Simulation summary

mBJ run on Ag₂BaMgO₈V₂ in P3̄, +2.25% [11̄00] uniaxial strain, lateral dimensions fixed finished: calculated smallest direct gap = 3.226 eV